ordered HgTe0.5Se0.5 in P-4m2, No. 115
functional: HSE06
remark: doubtful: it includes the strain energy of another functional's geometry
energy of mixing from HgTe and HgSe in the F-43m structure: 9.933 meV/atom